Task: estimate the RPBE on r²SCAN geometries result for platinum on a ruthenium site at an I2-type (0001) stacking fault in Ru [P63/mmc] (remark: not checked against measurements).
Answer: segregation energy (on the site nearest the fault plane, negative if bound) -0.326 eV

Q: What does optB86b-vdW give for monolayer WSe2 capped with one layer of H-MoSTe (inner Te, central Mo, outer S) in the AbA CbC arrangement (anion positions in capital letters, lowest plane first, strained to remove the lattice mismatch) (remark: not checked against measurements)?
A: The valence band maximum relative to the vacuum above is -6.127 eV and the conduction band minimum relative to the vacuum above is -5.117 eV.

Q: What does rev-vdW-DF2//r²SCAN+rVV10 give for the reaction O-H* + RuO4 → O-RuO3(OH)* at a full inhibitor layer of pivalic acid (bound by tBuCOOH + OH* → C5H9O2* + H2O; 2.8 per nm²) on amorphous SiO2 surface with an OH density of 4.1 nm⁻² (A = 1.45 nm² per cell) (remark: not checked against measurements; one patch of a glass that a learned potential made; the slab has a lower form)?
A: The transition-state energy (relative to the separated reactants) is 1.03 eV, the activation barrier (from the adsorbed state) is 1.48 eV, the shift of the transition-state energy by the inhibitor (inhibited less uninhibited surface, each at its best site) is 0.32 eV and the reaction energy (from the separated reactants to the adsorbed products) is 0.76 eV.

Q: What does GGA-PBEsol give for randomly placed N vacancies in W2N [I41/amd] (3.1 per 100 lattice sites, or 9% of the N sites)?
A: The typical distance from N to the nearest N is 2.84 Å, the typical distance from N to the nearest W is 2.10 Å and the typical distance from W to the nearest W is 2.72 Å.

Q: What does optB88-vdW//rev-vdW-DF2 give for C2H2 adsorbed on Cu(111) (remark: the same calculation in rev-vdW-DF2 missed its lab check)?
A: The adsorption energy (negative if bound) is -1.34 eV and the formation energy (against CH4(g) and H2(g)) is 3.09 eV.

Task: estimate the rev-vdW-DF2 result for HI adsorbed on bare NiSi(010), in the setting Pnma, whose b is the shortest axis (coverage 0.89 per nm², intact) (remark: not checked against measurements; the thin slab distorts; at best metastable, as a reacted form is lower in r2SCAN+rVV10).
Answer: adsorption energy (negative if bound) -0.53 eV

Task: estimate the rev-vdW-DF2 result for the reaction N(CH3)2* → CH3NCH2* + H* on Si-terminated C49-TiSi2(021) (axes a < c < b).
Answer: C-H distance in the transition state (breaking bond) 1.55 Å, magnitude of the transition state's imaginary frequency (rigid slab) 769 cm-1, net Bader charge on the adsorbate in the transition state -1.34 e and zero-point correction to the forward barrier -0.18 eV

Task: estimate the rev-vdW-DF2 result for the bond scission of adsorbed Ta(CH3)3Cl2 that gives Ta(CH3)2Cl2* and CH3* on the Si-terminated (10-12) surface of TaSi2 (remark: this method puts whole depositions too far uphill; the surface itself rearranges).
Answer: reaction energy (each species adsorbed separately) -0.87 eV

Task: estimate the LAK + Landauer transport result for the W-doped Σ13 (510)[001] symmetric tilt grain boundary of bcc Mo (substitutional at Mo site, 1.32 solute atoms/nm²) (remark: the same calculation in r2SCAN missed its lab check on pure metals' clean boundaries; the solute hardly binds there; the solute's site lies off the boundary plane; may not be converged).
Answer: specific resistance added to the clean boundary's 0.007 fΩ m², specific resistance 0.632 fΩ m², mean electron reflection probability 42.9 % and Landauer conductance per area 0.6797 ×10¹⁵ S/m²

Q: What does r²SCAN molecular dynamics give for one impact of a neutral 15 eV He atom on clean W(100) (incident along the normal, on a line that passes 0.55 Å from W at the top and 1.49 Å from W 1.5 Å below the top, slab at 0 K) (remark: not checked against measurements; one trajectory, not a mean)?
A: The kinetic energy of the reflected He is 14.23 eV, the share of its energy that the reflected He keeps is 94.9 %, the exit angle of the reflected He (from the normal) is 59 degrees and the scattering angle of the reflected He (from its incident direction) is 121 degrees.

Q: What does r²SCAN ΔSCF on r²SCAN+rVV10 geometries give for a surface N atom (bonded to 2 H and Al, and to B of the adsorbate; donating 3 H bonds to N; 0.2 Å above the adsorbate-free surface's top heavy atom) beside intact adsorbed BCl3 on AlN(0001), with NH2 on three in four of the top Al atoms and NH3 on the rest (coverage 1.00 per nm²) (remark: its lab check passed, but had no case like this; the slab has an unscreened polarization field)?
A: The final-state (screening) part of the N 1s shift (relative to the substrate's own line) is 0.65 eV.

Task: estimate the optB88-vdW//rev-vdW-DF2 result for NH2-covered Al/Sc-terminated Al3Sc(111) (in-plane cell area 1.16 nm²) (remark: not checked against measurements).
Answer: mean formation energy per adsorbate (11.2 per nm², against NH3(g) and H2(g)) -0.74 eV and mean formation energy per adsorbate (12.1 per nm², against NH3(g) and H2(g)) -0.61 eV